First-principles data

Ga3N2P [P3m1], neutral Ga vacancy (next to 3 N), 24-atom cell by PBEsol -> electronic DOS in a window of about ±0.4 eV centered on the Fermi energy 0.289 states/eV per atom
Ti4CoCu3 [I4mm], (100) surface, 8.6 Å film by HSE06 -> WF 4.19 eV
MnCo$_3$Al$_4$ [P4/mmm, #123] by MACE-MPA-0 (machine-learned potential) -> V/N 12.0 Å^3/atom
Hf$_3$Si$_2$ [P4/mbm, #127], Pd at the Si position, 1 in 12 by HSE06 -> electronic DOS in a window of about ±0.4 eV centered on the Fermi energy 0.536 states/eV per atom
TaSSe [R3m, #160], 2D slab, 1 layer by r2SCAN+D3(BJ) -> electronic DOS in a window of about ±0.2 eV centered on the Fermi energy 0.787 states/eV per atom
In$_5$Ga$_2$P$_6$As [R3m, #160], neutral In monovacancy (site 1 of 5), 42-atom cell, from the pure elements by LDA (remark: doubtful: it includes the strain energy of another functional's geometry) -> ΔE$_f$ 4.18 eV
SrNi$_4$O$_8$ [R$\bar{3}$m, #166], N at the Ni position (site 1 of 2), 6.25% N by PBEsol -> spin polarisation near the Fermi level 27.81 %, total magnetization of the cell 6.896 μ_B
NbMo$_3$SSe$_7$ [P3m1, #156], Sb at the S position, 1 in 4 by HISS -> electronic DOS in a window of about ±0.4 eV centered on the Fermi energy 0.236 states/eV per atom